Computed values

r2SCAN+rVV10 run on monoclinic BiPSr2Zn in P21/m, calculated at 300 K finished: median mean free path of heat-carrying phonons = 29 nm, median phonon group velocity (heat-carrying modes) = 1.7 km/s, median relaxation time of heat-carrying phonons = 15 ps